Relaxed structures from a DFT study of a Si vacancy near the interface of SiO2 on Si(001) (model 3)

They can include metastable forms and reference structures, such as a clean host or a free molecule. Learned potentials proposed many of the starting structures, and made any amorphous part.

A periodic cell (H12O138Si265, charge +1, net moment 1 μB), relaxed in HSE06:
415
Lattice="10.8886 10.8886 0 -10.8886 10.8886 0 0.5359 0.1607 30.0152" pbc="T T T"
O -8.063 8.172 0.192
O 2.822 8.177 0.18
O -2.566 2.693 0.282
O -2.56 13.581 0.287
Si 1.668 7.086 0.627
Si 3.942 9.299 0.645
Si -6.476 14.997 0.638
Si 4.411 14.993 0.641
Si 1.668 17.97 0.631
Si -6.946 9.293 0.664
Si -9.598 12.157 0.737
Si 1.295 12.154 0.729
Si -3.426 7.365 0.813
Si -1.734 9.095 0.766
Si -3.631 12.438 0.798
Si 7.251 12.436 0.789
Si -3.423 18.253 0.802
Si -1.735 19.985 0.764
Si -1.451 3.761 0.859
Si -1.445 14.652 0.859
Si 2.836 5.404 1.871
Si 2.837 16.289 1.877
Si -2.563 5.5 2.006
Si -5.302 8.187 1.992
Si 0.096 8.194 1.991
Si 5.586 8.195 1.966
Si -8.065 10.898 2.001
Si 2.83 10.899 1.991
Si -2.56 16.392 2.001
Si 0.094 19.082 1.988
Si -2.577 10.832 2.125
Si 8.304 10.832 2.118
Si -5.214 13.645 2.067
Si 5.672 13.639 2.068
Si 0.053 2.603 2.199
Si 0.063 13.492 2.194
Si 1.498 4.076 3.335
Si 4.229 6.753 3.282
Si -6.661 12.261 3.342
Si 4.228 12.256 3.343
Si 1.506 14.958 3.341
Si 4.227 17.622 3.304
Si -3.914 4.141 3.419
Si -1.167 6.776 3.397
Si -9.437 9.547 3.373
Si -4.034 9.556 3.438
Si 1.46 9.551 3.367
Si 6.845 9.555 3.426
Si -3.909 15.037 3.414
Si -1.167 17.666 3.396
Si -1.241 12.144 3.539
Si 9.631 12.143 3.539
Si -2.6 8.149 4.716
Si 2.855 8.138 4.656
Si -8.032 13.612 4.709
Si 2.864 13.604 4.719
Si -5.329 16.345 4.739
Si 0.175 16.309 4.749
Si -2.606 19.043 4.705
Si 2.854 19.026 4.66
Si -2.605 2.718 4.78
Si 0.168 5.417 4.752
Si 0.155 10.83 4.841
Si -5.353 10.925 4.782
Si 5.533 10.915 4.782
Si -2.591 13.616 4.77
Si 5.555 16.314 4.766
Si 0.137 21.718 4.838
Si -1.212 4.062 6.104
Si -3.964 6.803 6.092
Si 1.519 6.802 6.079
Si -6.711 9.509 6.071
Si -1.246 9.479 6.133
Si 4.175 9.505 6.076
Si 1.517 12.243 6.117
Si -9.391 12.251 6.099
Si -3.964 12.276 6.124
Si 6.909 12.258 6.135
Si -1.195 14.95 6.103
Si 4.219 14.921 6.132
Si -6.681 14.975 6.087
Si -3.959 17.701 6.09
Si 1.529 17.678 6.084
Si -1.268 20.367 6.135
Si -2.606 5.417 7.432
Si -5.331 8.173 7.441
Si 5.556 8.169 7.446
Si -8.048 10.877 7.443
Si -2.581 16.326 7.428
Si 0.142 19.027 7.446
Si 0.128 2.699 7.468
Si 2.853 5.442 7.458
Si 0.139 8.123 7.465
Si -2.6 10.886 7.461
Si 2.847 10.857 7.477
Si 8.271 10.879 7.482
Si 5.555 13.547 7.54
Si -5.329 13.633 7.465
Si 0.147 13.592 7.476
Si 2.874 16.323 7.464
Si 1.485 4.071 8.804
Si -1.25 6.771 8.787
Si 4.197 6.825 8.821
Si -3.986 9.543 8.806
Si 1.483 9.508 8.83
Si 6.884 9.526 8.838
Si -1.229 12.235 8.828
Si 9.642 12.237 8.838
Si -6.693 12.258 8.783
Si 1.532 14.936 8.813
Si -3.913 14.973 8.808
Si 6.935 14.955 8.823
Si -1.189 17.632 8.794
Si 4.224 17.696 8.826
Si 1.481 20.407 8.803
Si 4.215 12.124 8.91
Si 0.079 5.391 10.138
Si -2.618 8.147 10.116
Si -2.56 19.071 10.105
Si 5.553 5.443 10.16
Si 2.826 8.149 10.228
Si -5.347 10.929 10.15
Si 0.124 10.863 10.185
Si -8.029 13.614 10.157
Si -2.593 13.606 10.196
Si 2.885 13.577 10.191
Si 8.256 13.58 10.204
Si 0.175 16.295 10.165
Si 5.593 16.328 10.177
Si 2.848 19.068 10.174
Si 0.137 21.765 10.171
Si 5.519 10.72 10.365
Si -3.714 17.5 11.352
Si -1.253 4.067 11.542
Si 4.217 4.091 11.528
Si -3.942 6.811 11.525
Si 1.421 6.752 11.477
Si -1.292 9.501 11.484
Si -6.703 9.59 11.516
Si -9.372 12.245 11.509
Si 1.534 12.2 11.518
Si -4.025 12.291 11.536
Si -1.168 14.94 11.519
Si 4.252 14.957 11.539
Si 1.524 17.655 11.523
Si -1.231 20.389 11.504
Si 6.856 12.24 11.574
Si 4.184 9.258 11.846
Si 0.188 2.738 12.836
Si 2.923 5.553 12.822
Si 0.037 8.097 12.815
Si -5.32 8.223 12.808
Si 8.237 10.836 12.81
Si -2.692 10.854 12.806
Si 0.103 18.981 12.83
Si -2.591 5.452 12.911
Si -8.036 10.935 12.936
Si 0.191 13.565 12.876
Si -2.504 16.309 12.946
Si 2.923 16.325 12.894
Si 2.843 10.878 12.982
Si 5.554 13.644 13
Si -5.335 13.682 12.962
Si 4.31 7.297 13.79
Si 1.349 9.478 14.128
Si -1.338 12.242 14.067
Si 9.628 12.215 14.063
Si 1.451 20.339 14.132
Si 1.584 4.126 14.179
Si -4.027 9.54 14.243
Si 6.92 9.518 14.243
Si 1.574 14.932 14.223
Si 4.282 17.777 14.2
Si -1.264 6.811 14.306
Si 6.958 15.045 14.336
Si -3.972 15.109 14.307
Si -1.193 17.699 14.327
Si -6.696 12.324 14.356
Si 4.188 12.283 14.389
Si 5.698 6.02 15.37
Si 2.83 8.232 15.403
Si -0.066 10.797 15.396
Si 10.91 10.778 15.388
Si 0.199 5.417 15.531
Si -2.557 13.624 15.52
Si 8.396 13.575 15.503
Si 2.828 19.067 15.521
Si -5.125 5.761 15.65
Si -2.658 8.214 15.634
Si 8.264 8.199 15.625
Si 5.595 10.884 15.644
Si 0.232 16.279 15.572
Si 3.044 3.026 15.7
Si -5.328 10.926 15.659
Si 3.038 13.855 15.772
O 1.087 0.889 16.125
O 1.027 11.798 16.091
Si 4.212 4.787 16.64
Si -0.758 3.667 16.74
Si 1.783 6.611 16.779
Si 3.993 9.643 16.848
Si -0.799 14.565 16.759
Si -6.879 9.642 16.885
Si -1.541 9.797 16.9
Si 9.41 9.781 16.881
Si -3.668 12.087 16.906
Si 7.283 12.053 16.893
Si 4.217 15.522 16.869
Si 1.794 17.457 16.88
Si 0.855 2.05 17.232
O 2.363 2.67 17.198
Si 6.872 7.15 17.2
Si 0.792 12.921 17.235
O 3.005 5.668 17.326
Si -3.977 7.13 17.252
O 2.31 13.505 17.251
O 8.364 10.932 17.412
O -2.587 10.96 17.414
O 3.01 16.501 17.414
H 3.081 10.598 17.531
H -7.799 10.561 17.607
O -5.685 15.119 17.801
H -1.17 4.074 18.094
O 1.051 7.301 18.058
O 5.023 14.917 18.142
H -1.194 14.972 18.117
O -0.95 9.028 18.216
O -4.2 12.946 18.189
O 6.749 12.909 18.171
O 1.056 18.101 18.175
O -0.888 19.907 18.199
Si -5.498 8.547 18.375
Si 5.352 8.553 18.363
O 0.264 12.149 18.548
O 0.341 1.31 18.572
Si -4.618 14.399 18.765
O -3.317 4.463 18.882
O -1.312 6.462 18.921
Si -0.269 7.714 18.889
Si 6.325 14.306 18.867
O -3.314 15.36 18.924
O -1.358 17.372 18.91
Si -0.278 18.589 18.929
Si -2.883 6.026 19.121
Si -2.922 16.935 19.105
O -4.864 9.824 19.208
O 5.947 9.839 19.21
O -6.111 7.544 19.526
O 4.771 7.522 19.508
Si -0.01 1.259 20.146
Si 0.033 12.156 20.144
O -5.31 14.196 20.19
O 0.21 8.15 20.368
O 5.871 14.002 20.368
O 0.153 19.035 20.417
O 9.284 12.037 20.467
O -1.547 12.103 20.54
O -6.18 11.732 20.626
O -3.149 6.308 20.709
Si -5.219 10.441 20.671
Si 5.623 10.405 20.701
O -10.217 10.792 20.73
O 0.708 10.795 20.72
O 4.658 11.694 20.741
O 0.695 13.516 20.671
O -3.191 17.263 20.684
O 0.548 2.626 20.763
O 3.28 13.88 20.999
O 3.134 2.873 21.054
Si -6.307 7.716 21.132
Si 4.553 7.669 21.115
Si -6.236 13.27 21.13
Si 4.731 13.24 21.217
Si 0.058 9.441 21.332
O -3.841 10.915 21.341
O 1.562 4.962 21.434
O 7.017 10.853 21.352
O 1.618 15.874 21.417
Si 0.035 20.335 21.374
O 3.039 7.232 21.454
O 4.872 9.212 21.504
O -5.983 9.267 21.496
O -1.532 9.688 21.54
O 3.069 18.172 21.489
Si 1.697 3.342 21.628
O 9.342 9.697 21.624
Si -2.28 11.12 21.612
Si 8.57 11.117 21.607
Si 1.81 14.255 21.566
O 5.528 6.722 21.976
O -5.321 6.768 21.979
Si -3.868 17.026 22.146
Si -3.852 6.134 22.168
Si 2.327 6.073 22.325
Si 2.36 16.986 22.328
O -3.934 4.581 22.637
O -5.633 13.425 22.622
O -3.905 15.461 22.577
O 0.768 9.167 22.743
O 5.227 13.409 22.747
O 0.778 20.065 22.769
O 8.726 11.826 23.04
O 1.439 2.861 23.141
O 3.466 5.243 23.116
O -2.109 11.735 23.084
O 1.557 13.717 23.061
O 3.501 16.164 23.127
O -3.107 6.956 23.346
O -3.137 17.838 23.343
O 1.364 6.728 23.434
O 1.372 17.613 23.431
Si -4.675 14.376 23.514
Si 6.203 14.389 23.591
H 1.981 14.139 23.813
H 1.912 3.272 23.869
Si 0.682 8.098 23.944
Si 0.679 18.973 23.951
O -0.836 7.77 24.301
O -3.667 13.425 24.338
O -0.847 18.633 24.267
O 7.223 13.456 24.422
Si -2.798 12.072 24.494
Si 8.093 12.096 24.493
Si 3.934 5.091 24.642
O -5.559 15.18 24.608
Si -2.277 7.226 24.709
O 5.324 15.211 24.674
Si 3.924 16 24.665
Si -2.288 18.107 24.696
O 7.184 10.815 24.94
O -3.726 10.814 24.961
O 1.401 8.697 25.239
O 2.754 4.209 25.33
O 4.105 6.537 25.323
O 2.731 15.105 25.314
O 1.373 19.546 25.271
O 4.069 17.442 25.358
O -2.141 5.83 25.532
O -1.589 12.342 25.53
O 9.33 12.333 25.505
O -2.148 16.716 25.529
O 7.957 8.373 25.642
O -2.938 8.371 25.655
O 5.446 8.816 25.742
O -5.451 8.816 25.761
Si -4.009 9.551 25.944
Si 6.886 9.556 25.925
H -8.035 10.606 25.904
H 2.882 10.62 25.939
O 0.77 2.681 26.179
O 0.762 13.564 26.167
Si 4.555 7.635 26.424
Si -8.737 9.439 26.449
Si 2.168 9.444 26.445
Si -6.345 7.645 26.453
Si -0.728 2.229 26.638
Si 2.047 3.558 26.629
Si -0.732 13.117 26.646
Si 2.036 14.448 26.616
O -1.524 3.606 26.982
Si -1.905 5.186 26.998
O 3.242 8.359 27.038
O -1.516 14.501 26.994
Si -1.904 16.079 26.998
O -7.652 8.38 27.066
O -7.75 13.498 27.342
O 3.135 13.51 27.331
O 6.925 10.172 27.432
O -5.562 15.013 27.429
O 5.322 15.022 27.439
O 5.397 6.81 27.547
O -3.961 10.16 27.453
O 1.637 4.756 27.62
O -5.496 6.817 27.567
O 1.1 9.934 27.564
O 1.625 15.645 27.609
O 1.094 20.837 27.567
O -0.689 6.011 27.714
O -0.693 16.91 27.714
O -3.272 5.368 27.833
O -5.512 12.31 27.784
O 5.37 12.32 27.776
O -3.272 16.254 27.833
O -0.535 12.054 27.863
O 10.343 12.059 27.861
Si -6.304 13.694 28.028
Si 4.577 13.702 28.025
Si -4.853 16.317 28.106
Si 6.036 16.321 28.117
Si -4.727 11.096 28.526
Si 6.156 11.102 28.509
Si 0.585 5.506 28.582
Si 0.141 10.754 28.575
Si 11.022 10.764 28.577
Si 0.583 16.399 28.578
O -0.958 9.734 29.208
O 9.926 9.739 29.208
O 1.389 6.696 29.323
O 5.112 10.171 29.329
O 1.395 17.582 29.322
H -3.185 7.276 29.401
O -5.768 10.169 29.354
H -3.173 18.161 29.389
O -3.666 11.795 29.515
O 7.216 11.796 29.506
O 0.016 4.442 29.646
O -6.477 14.008 29.608
O 4.402 14.011 29.607
O 0.016 15.334 29.643
O -5.108 16.228 29.713
O 5.788 16.224 29.724
H 2.394 2.374 29.791
H 2.387 13.257 29.773
O -9.936 11.244 29.881
O 0.961 11.231 29.88

A periodic cell (H12O138Si265), relaxed in HSE06:
415
Lattice="10.8886 10.8886 0 -10.8886 10.8886 0 0.5359 0.1607 30.0152" pbc="T T T"
O -8.064 8.171 0.191
O 2.822 8.176 0.18
O -2.566 2.69 0.283
O -2.56 13.579 0.287
Si 1.669 7.085 0.632
Si 3.943 9.296 0.649
Si -6.474 14.996 0.641
Si 4.412 14.991 0.645
Si 1.669 17.969 0.635
Si -6.947 9.292 0.667
Si -9.596 12.158 0.741
Si 1.298 12.153 0.732
Si -3.423 7.364 0.815
Si -1.731 9.094 0.77
Si -3.631 12.436 0.802
Si 7.251 12.434 0.795
Si -3.422 18.253 0.807
Si -1.735 19.985 0.769
Si -1.452 3.759 0.863
Si -1.447 14.65 0.863
Si 2.837 5.403 1.875
Si 2.837 16.287 1.879
Si -2.562 5.498 2.011
Si -5.301 8.184 1.991
Si 0.098 8.192 1.996
Si 5.586 8.194 1.972
Si -8.065 10.896 2.004
Si 2.831 10.897 1.995
Si -2.56 16.39 2.006
Si 0.095 19.08 1.993
Si -2.576 10.83 2.128
Si 8.303 10.831 2.123
Si -5.214 13.644 2.071
Si 5.672 13.637 2.072
Si 0.053 2.602 2.203
Si 0.063 13.49 2.195
Si 1.499 4.074 3.34
Si 4.231 6.751 3.289
Si -6.662 12.261 3.345
Si 4.229 12.252 3.348
Si 1.505 14.955 3.344
Si 4.23 17.62 3.305
Si -3.913 4.138 3.424
Si -1.165 6.775 3.402
Si -9.436 9.545 3.378
Si 1.462 9.549 3.373
Si -4.035 9.554 3.439
Si 6.846 9.552 3.433
Si -3.91 15.036 3.42
Si -1.167 17.664 3.402
Si -1.241 12.143 3.543
Si 9.632 12.142 3.543
Si -2.6 8.148 4.718
Si 2.858 8.137 4.664
Si -8.03 13.614 4.715
Si 2.864 13.6 4.723
Si -5.327 16.345 4.748
Si -2.606 19.04 4.714
Si 2.858 19.023 4.661
Si -2.606 2.715 4.787
Si 0.171 5.417 4.758
Si 0.156 10.829 4.844
Si -5.35 10.924 4.783
Si 5.533 10.911 4.789
Si -2.589 13.615 4.775
Si 0.175 16.305 4.753
Si 5.555 16.31 4.77
Si 0.136 21.715 4.844
Si -1.211 4.061 6.108
Si -3.965 6.802 6.094
Si 1.524 6.799 6.088
Si -6.71 9.51 6.071
Si -1.247 9.48 6.136
Si 4.18 9.499 6.089
Si -9.39 12.25 6.102
Si 1.518 12.24 6.123
Si -3.968 12.278 6.127
Si 6.912 12.251 6.144
Si 4.22 14.916 6.138
Si -6.678 14.974 6.096
Si -1.198 14.951 6.11
Si -3.956 17.699 6.104
Si 1.533 17.678 6.083
Si -1.266 20.363 6.143
Si -2.609 5.414 7.435
Si -5.332 8.173 7.443
Si -8.044 10.879 7.446
Si -2.576 16.323 7.441
Si 0.145 19.016 7.448
Si 0.129 2.698 7.473
Si 2.863 5.447 7.472
Si 0.138 8.123 7.466
Si 5.559 8.166 7.465
Si -2.6 10.889 7.462
Si 2.847 10.853 7.482
Si 8.267 10.869 7.494
Si 5.552 13.537 7.548
Si -5.316 13.642 7.474
Si 0.147 13.591 7.478
Si 2.873 16.319 7.465
Si 1.488 4.072 8.806
Si -1.253 6.771 8.788
Si -3.989 9.547 8.806
Si 1.479 9.506 8.834
Si -1.237 12.243 8.833
Si 9.643 12.232 8.839
Si -6.69 12.266 8.782
Si 1.529 14.936 8.817
Si 6.934 14.949 8.825
Si -3.933 14.997 8.83
Si -1.193 17.647 8.803
Si 4.222 17.694 8.827
Si 1.482 20.405 8.799
Si 4.212 6.814 8.85
Si 6.9 9.508 8.864
Si 4.218 12.11 8.925
Si 0.075 5.389 10.137
Si -2.622 8.149 10.116
Si -2.568 19.023 10.129
Si 5.612 5.489 10.204
Si 2.823 8.15 10.229
Si -5.347 10.936 10.151
Si 0.118 10.866 10.183
Si -8.017 13.627 10.161
Si -2.593 13.622 10.196
Si 2.882 13.571 10.19
Si 8.253 13.571 10.207
Si 0.169 16.293 10.162
Si 5.59 16.324 10.177
Si 2.846 19.067 10.175
Si 0.143 21.763 10.171
Si 5.515 10.693 10.383
Si -1.256 4.062 11.54
Si 4.232 4.122 11.515
Si -3.945 6.81 11.523
Si 1.414 6.752 11.475
Si -1.299 9.505 11.484
Si -6.704 9.593 11.513
Si 1.525 12.202 11.521
Si -9.366 12.251 11.501
Si -4.027 12.304 11.535
Si -1.178 14.956 11.535
Si 4.249 14.951 11.538
Si 1.518 17.653 11.521
Si -1.234 20.38 11.483
Si 6.855 12.225 11.577
Si -3.856 17.699 11.551
Si 4.162 9.239 11.878
Si 0.19 2.737 12.832
Si 2.921 5.559 12.82
Si 0.03 8.098 12.812
Si -5.324 8.224 12.806
Si 8.249 10.824 12.806
Si -2.698 10.863 12.803
Si 0.096 18.982 12.828
Si -2.595 5.449 12.908
Si -8.036 10.939 12.934
Si 0.183 13.571 12.864
Si -2.52 16.336 12.903
Si 2.919 16.322 12.89
Si 2.826 10.877 12.977
Si 5.549 13.633 12.997
Si -5.337 13.702 12.959
Si 4.285 7.332 13.771
Si 1.329 9.484 14.13
Si 9.633 12.21 14.054
Si -1.346 12.254 14.065
Si 1.45 20.338 14.124
Si 1.582 4.132 14.171
Si -4.031 9.544 14.238
Si 6.923 9.472 14.199
Si 1.574 14.925 14.219
Si 4.278 17.774 14.195
Si -1.27 6.81 14.303
Si -6.696 12.335 14.348
Si 6.955 15.037 14.329
Si -3.963 15.134 14.292
Si -1.199 17.681 14.316
Si 4.183 12.27 14.385
Si 5.684 6.039 15.345
Si 2.81 8.236 15.403
Si -0.084 10.803 15.392
Si 10.912 10.775 15.384
Si 0.194 5.417 15.528
Si -2.569 13.637 15.514
Si 8.394 13.565 15.492
Si 2.825 19.067 15.516
Si -5.129 5.753 15.642
Si -2.664 8.214 15.63
Si 8.274 8.191 15.615
Si 5.603 10.853 15.612
Si 0.233 16.277 15.563
Si 3.043 3.035 15.693
Si -5.334 10.933 15.653
Si 3.038 13.846 15.768
O -9.799 11.77 16.133
O 1.018 11.791 16.094
Si 4.21 4.802 16.624
Si -0.764 3.663 16.73
Si 1.776 6.616 16.776
Si 3.99 9.644 16.836
Si -0.802 14.566 16.752
Si -6.88 9.642 16.879
Si -1.552 9.8 16.897
Si 9.407 9.775 16.869
Si 7.276 12.038 16.871
Si -3.672 12.094 16.898
Si 4.212 15.517 16.863
Si 1.791 17.452 16.873
Si 0.855 2.053 17.225
O 2.361 2.676 17.192
Si -3.985 7.125 17.243
Si 6.866 7.152 17.185
Si 0.786 12.922 17.229
O 2.306 13.501 17.248
O 3 5.674 17.321
O 8.361 10.926 17.404
O -2.599 10.961 17.417
O 3.01 16.5 17.412
H 3.101 10.614 17.532
H -7.799 10.555 17.611
O -5.689 15.129 17.789
H -1.172 4.065 18.087
O 1.042 7.294 18.064
O 6.737 12.901 18.148
O 5.017 14.916 18.142
H -1.191 14.974 18.113
O -0.96 9.027 18.215
O -4.209 12.949 18.185
O 1.055 18.095 18.172
O -0.883 19.912 18.196
Si 5.349 8.551 18.349
Si -5.501 8.545 18.368
O 0.26 12.155 18.549
O 0.347 1.324 18.575
Si -4.626 14.406 18.752
O -3.321 4.454 18.875
O -1.323 6.458 18.919
Si -0.28 7.712 18.884
Si 6.321 14.295 18.851
O -3.32 15.361 18.922
O -1.364 17.375 18.906
Si -0.281 18.588 18.918
Si -2.893 6.019 19.109
Si -2.93 16.939 19.091
O -4.863 9.819 19.208
O 5.944 9.835 19.206
O -6.113 7.546 19.526
O 4.768 7.522 19.501
Si -0.015 1.26 20.142
Si 0.029 12.156 20.141
O -5.321 14.203 20.178
O 0.195 8.146 20.367
O 5.875 13.986 20.356
O 0.151 19.031 20.411
O 9.279 12.034 20.461
O -1.55 12.106 20.541
O -6.183 11.734 20.616
O -3.16 6.3 20.7
Si -5.222 10.442 20.664
Si 5.618 10.399 20.694
O -10.223 10.791 20.726
O 0.699 10.792 20.716
O 4.65 11.687 20.74
O 0.694 13.51 20.68
O -3.193 17.263 20.678
O 0.535 2.621 20.781
O 3.127 2.869 21.05
O 3.282 13.881 20.995
Si -6.308 7.72 21.129
Si 4.551 7.666 21.105
Si -6.24 13.272 21.117
Si 4.732 13.234 21.207
Si 0.047 9.438 21.326
O -3.848 10.921 21.34
O 1.557 4.958 21.438
O 3.036 7.229 21.448
O 7.01 10.85 21.351
O 1.619 15.871 21.418
Si 0.029 20.331 21.365
O 4.868 9.208 21.501
O -5.988 9.271 21.494
O -1.542 9.688 21.538
O 3.069 18.172 21.491
Si 1.693 3.338 21.631
O 9.336 9.692 21.618
Si -2.286 11.122 21.608
Si 8.564 11.112 21.599
Si 1.813 14.252 21.565
O 5.525 6.719 21.971
O -5.322 6.776 21.984
Si -3.87 17.026 22.137
Si -3.854 6.134 22.161
Si 2.324 6.072 22.321
Si 2.36 16.985 22.326
O -3.94 4.583 22.635
O -5.636 13.427 22.611
O -3.907 15.461 22.573
O 0.757 9.167 22.738
O 5.228 13.405 22.739
O 0.772 20.063 22.763
O 8.723 11.819 23.035
O 1.448 2.861 23.148
O 3.463 5.243 23.115
O -2.113 11.733 23.083
O 1.567 13.715 23.063
O 3.5 16.164 23.126
O -3.099 6.952 23.339
O -3.142 17.834 23.34
O 1.364 6.729 23.432
O 1.371 17.612 23.429
Si -4.679 14.375 23.505
Si 6.2 14.386 23.585
H 1.99 14.14 23.813
H 1.919 3.279 23.873
Si 0.681 8.099 23.94
Si 0.675 18.972 23.945
O -0.834 7.769 24.309
O -3.673 13.424 24.332
O -0.85 18.631 24.264
O 7.223 13.455 24.415
Si -2.802 12.072 24.492
Si 8.094 12.094 24.487
Si 3.934 5.092 24.64
O -5.563 15.175 24.603
Si -2.278 7.224 24.706
O 5.32 15.201 24.671
Si 3.924 15.998 24.664
Si -2.292 18.105 24.691
O 7.185 10.816 24.942
O -3.729 10.815 24.963
O 1.407 8.704 25.23
O 2.751 4.216 25.332
O 4.111 6.538 25.318
O 2.728 15.108 25.316
O 1.371 19.548 25.265
O 4.075 17.439 25.356
O -2.144 5.828 25.531
O -1.593 12.346 25.527
O 9.334 12.336 25.496
O -2.149 16.715 25.527
O -2.943 8.369 25.648
O 7.955 8.371 25.639
O 5.444 8.818 25.744
O -5.455 8.817 25.764
Si -4.012 9.55 25.944
Si 6.886 9.556 25.927
H -8.033 10.6 25.907
H 2.888 10.62 25.946
O 0.772 2.681 26.182
O 0.763 13.563 26.168
Si 4.555 7.634 26.424
Si -8.74 9.435 26.448
Si 2.168 9.443 26.444
Si -6.346 7.641 26.453
Si -0.728 2.227 26.635
Si 2.049 3.559 26.632
Si -0.733 13.117 26.646
Si 2.036 14.448 26.618
O -1.526 3.604 26.978
Si -1.904 5.185 26.997
O 3.239 8.353 27.035
O -1.516 14.501 26.991
Si -1.902 16.081 26.997
O -7.657 8.371 27.062
O -7.744 13.498 27.337
O 3.139 13.51 27.328
O 6.927 10.172 27.433
O -5.557 15.012 27.426
O 5.326 15.02 27.438
O 5.399 6.808 27.544
O -3.961 10.158 27.453
O 1.641 4.753 27.627
O -5.495 6.814 27.567
O 1.095 9.931 27.558
O 1.625 15.642 27.613
O 1.089 20.832 27.563
O -0.685 6.007 27.708
O -0.689 16.91 27.709
O -3.27 5.368 27.833
O -5.509 12.309 27.783
O 5.371 12.317 27.776
O -3.27 16.255 27.832
O -0.537 12.051 27.859
O 10.338 12.053 27.854
Si -6.3 13.694 28.027
Si 4.58 13.701 28.026
Si -4.851 16.316 28.108
Si 6.038 16.319 28.119
Si -4.727 11.094 28.529
Si 6.157 11.1 28.513
Si 0.586 5.505 28.586
Si 0.141 10.752 28.574
Si 11.021 10.762 28.576
Si 0.583 16.398 28.581
O -0.955 9.733 29.21
O 9.928 9.74 29.212
O 1.388 6.695 29.326
O 5.113 10.168 29.33
O 1.396 17.58 29.323
H -3.178 7.275 29.402
O -5.771 10.168 29.353
H -3.172 18.163 29.393
O -3.665 11.794 29.516
O 7.216 11.796 29.507
O 0.01 4.44 29.645
O -6.475 14.01 29.605
O 4.404 14.011 29.606
O 0.009 15.333 29.64
O -5.107 16.227 29.712
O 5.789 16.221 29.724
H 2.398 2.38 29.801
H 2.391 13.257 29.778
O 0.968 11.233 29.872
O -9.929 11.251 29.871
